DFT results

HSE run on ordered Hf0.5Zr0.5O2 [Pc, #7], pair made of the oxygen vacancy and aluminum substituting for hafnium, polar orthorhombic phase, Hf and Zr in alternate (001) planes, charge +2, spin 1/2, on the O site with 2 Hf and 2 Zr at a mean 2.19 Å, about C1 symmetry, nucleus: Zr with 7 O at 2.01 to 2.36 Å, 2.36 Å from the atom with the most spin (remark: the isotropic part is numerically unsure by about 3 MHz; the isotropic part lacks core polarization) finished: ⁹¹Zr Fermi contact term A_iso = 2.76 MHz
PBEsol on HSE06 geometries run on monoclinic zirconia, pair made of hydrogen in an interstitial position and hydrogen in an interstitial position, charge -1, spin 1/2, about C1 symmetry, nucleus: Zr with 7 O at 2.11 to 2.29 Å and 1 H at 2.40 Å, with the most spin (remark: hardly checked against measurements for such a metal; this charge is never the stable one; much of the isotropic part may be the PAW potential's error; the isotropic part is numerically unsure by about 3 MHz; the orbital term is left out, and may be large; the isotropic part lacks core polarization) finished: ⁹¹Zr Fermi contact term A_iso = 37.6 MHz